Calculations on the etch step (*Si)3Si(CH3) + H2O(g) + H2O(g) → (*Si)3Si(OH) + CH4(g) + H2O(g) (H2O replacing CH3, with a second H2O as the proton's relay) on Si(111), with one CH3 on each top Si atom (1.15 nm² cell) with r2SCAN+rVV10 yield an outward dipole moment of the cell at the TS relative to the unreacted surface of 0.25 e Å, a Hirshfeld charge on the reacting Si atom at the transition state of 0.17 e, a Hirshfeld charge on the reacting C atom at the transition state of -0.22 e and a change in perpendicular dipole moment per cell from the starting surface to the end of the step (positive towards the vacuum, any evolved gas removed) of -0.04 e Å.
Calculations on the etch step (*O)2SiCl2 + HF(g) → (*O)SiCl2F + *OH (HF breaking the Si-O back bond) on (0001) face of alpha-quartz SiO2 bearing 9.7 geminal silanols per square nanometer (simulation cell of 1.44 nm²) with r2SCAN+rVV10 yield a shift in the cell's outward dipole moment in the adsorbed-product state, referenced to the surface before the step of -0.11 e Å.